Calculated properties

With PBEsol, we obtain for an O–vacancy defect pair (O_{i}–V_{Ca}) in CaSi (space group Cmcm) (remark: not checked against measurements; only metastable, as the same atoms are lower as a pair) an E_f − E_f,min for O sites, Ca-rich limit bounded by zero native defect formation energy of 3.65 eV, an E_f − E_f,min for O sites, Si-rich limit bounded by zero native defect formation energy of 0.83 eV and a relative formation energy of O (most stable site = 0) at chemical potentials midway between the two limits of 2.11 eV.
Calculations on the band of the antisymmetric Si-N stretch of NH bonded to two Si (the lower in wavenumber of 2 such; one mode per cell) at the reacting site after the step N-H* + Si(nPr)Cl3 → N-Si(nPr)Cl2* + HCl on NH2/NH-terminated β-Si3N4(0001) (6.0 NH2 nm⁻², 6.0 NH nm⁻²) (cell area 1.5 nm²) with PBEsol (remark: such values missed their lab check in r2SCAN+rVV10; the product may have lower forms; less sure, as it couples to atoms that were held) yield a harmonic vibrational frequency of 916 cm-1.
With r2SCAN + Kubo-Greenwood on PBEsol geometries, we obtain for disorder due to antisite defects in CoSi2 (space group Fm-3m) (S = 0.74 on a scale from 0 (random) to 1 (ordered), ferromagnetic start, no lattice vibrations, directional average) (remark: not checked against measurements; not fully relaxed; this functional tends to overestimate metals' moments) a spin-up residual resistivity (spin parallel to the initial moments) of 220 μΩ cm and a residual resistivity ρ_↓ of the spin channel antiparallel to the initial magnetic moments of 430 μΩ cm.
Calculations on an O atom (bonded to 1 Ga and 3 Zn at 1.89 to 2.09 Å) (the 3rd highest in coupling of 3 such) in amorphous Ga-Zn-O with Ga:Zn = 1:2 (sample 5, generated by quenching, no defect introduced) with LAK on r2SCAN geometries (remark: such values missed their lab check; a learned potential made the glass) yield a ¹⁷O quadrupole coupling constant (C_Q) of -0.98 MHz.
With r²SCAN, we obtain for a Ga atom (neighbours O at 1.85, 1.87, 1.92 and 1.97 Å; H at 1.75 Å; nearest metal Zn at 2.86 Å; 1.75 Å from the defect) at interstitial H (charge -1; as H on metal; nearest metals Ga at 1.8 Å, Zn at 1.8 Å, Zn at 2.8 Å, In at 2.9 Å and Ga at 3.1 Å) in amorphous oxide with a metal composition of In:Ga:Zn = 1:3:2 (remark: such values missed their lab check; a learned potential made the glass; usually not the lowest form at this charge) a NQCC C_Q for Ga-71 of 7.0 MHz and a η_Q of 0.44.
Calculations on the step SiHCl3* → SiHCl2* + Cl* on EtCp-precovered NiSi(111) (Ni/Si termination, 1.9 EtCp nm⁻²) (surface cell area 1.54 nm²) with rev-vdW-DF2 (remark: this method missed its lab check on clean surfaces' barriers; the layer rearranges into a higher form than its reference, and a lower one may exist; the clean surface was searched harder than the layer; the clean surface's cell may differ in width) yield a coverage-induced shift of the transition-state energy from its clean-surface value, both relative to the gas phase of 0.28 eV.
With r2SCAN with semicore states, we obtain for an O atom (bonded to 2 Ga and 1 Zn at 1.88 to 1.97 Å) in amorphous oxide with a metal composition of In:Ga:Zn = 1:4:1 (sample 6, generated by quenching, no defect introduced) (remark: such values missed their lab check; a learned potential made the glass) a ¹⁷O quadrupole coupling constant (C_Q) of 2.43 MHz.
Calculations on one Hf atom on a substrate-free GaSe single layer with an isolated Se vacancy in the uppermost Se plane with rev-vdW-DF2 on r2SCAN+rVV10 geometries (remark: the same calculation in r2SCAN+rVV10 missed its lab check; the highest hop lies on one face, not in the crossing) yield a transition-state energy for penetration relative to the free atom of -2.47 eV and an energy of the penetration transition state referenced to the adatom on the pristine sheet of -1.44 eV.
With ωB97X-D3(BJ), we obtain for the gas-phase ligand exchange Sn(CH3)4 + Si(CH3)3(N(CH3)2) → Sn(N(CH3)2)(CH3)3 + Si(CH3)4 a Sn-N bond length in the first product (bond formed by the reaction) of 2.03 angstrom, a Mayer's bond order for the new tin-nitrogen bond in the first-listed product of 0.82, a Hirshfeld charge of Sn in the first product of 0.56 e, an interatomic distance R(Si-C) of the newly created bond in the second product of 1.88 angstrom, a Mayer bond index for the Si-C bond formed in the second product of 1.12 and a charge on the silicon centre in the second product by Hirshfeld partitioning of 0.39 e.
With r2SCAN+rVV10, we obtain for the band of the antisymmetric C-H stretch of CH3 bonded to Si (5 modes per cell) at the reacting site after the step SiMe3Cl → SiMe3* + Cl* on bare monoclinic HfO2(-111) (1.3 nm² cell) (remark: not checked against measurements; the product may have lower forms) an infrared intensity per cell for polarization perpendicular to the surface of 9.4 km/mol.
With r2SCAN+rVV10, we obtain for a slab of hexagonal wurtzite ZnO(0001) in contact on both sides with the Mo-terminated surface of short-circuited MoN(0001) electrodes (8 cation planes thick, NiAs-type MoN strained to fit the film, single domain) (remark: not checked against measurements; an interface reacted; a band edge is near the Fermi level in r2SCAN+rVV10, so carriers may spill into the film) an out-of-plane electric field E_film (negative if opposed to the polarization P) of -1.2 MV/cm.
Calculations on Ru(CH2CHCHCH2)(CO)3* → Ru(CH2CHCHCH)(CO)3* + H* on Ru(0001) with 10.1 × 10¹⁴ H atoms/cm² present beforehand (surface cell area 1.59 nm²) with harmonic transition-state theory on rev-vdW-DF2 (remark: this method missed its lab check on clean surfaces' barriers; a ligand is bound by another atom than usual; the search may have missed a lower arrangement of the layer; may be too fast, as any rise to the separated fragments isn't counted) yield a log10 k_fwd (s⁻¹) at 200 °C of 8.2, a log10 k_fwd (s⁻¹) at 300 °C of 9.1 and a log10 k_fwd (s⁻¹) at 400 °C of 9.7.